First-principles data

| compound | system | functional | remark | result |
|---|---|---|---|---|
| S-for-Si substitution at the (112)[1$\bar{1}$0] symmetric tilt grain boundary in WSi$_{2}$ with the C11b structure | one impurity atom per 0.82 nm² | r²SCAN | not checked against measurements; the solute relaxes over 1 Å off that site | E$_{seg}$,min (from a substitutional site in bulk WSi$_{2}$, negative if bound) -2.20 eV |
| Si substituting for W at the coincidence interface of tetragonal WSi2(110) with N-terminated TiN(111) | substituting for W on the interface plane, one antisite atom per 0.71 nm², matched at 4:9 surface cells, rotated by 0.2°, TiN strained by 1.2% and 0.4% | r²SCAN | not checked against measurements; an idealized interface, with no sites tried inside the TiN; the antisite atom relaxes over 1 Å off that site | segregation energy relative to a substitutional site in bulk WSi$_{2}$ (negative = favorable segregation) -4.43 eV |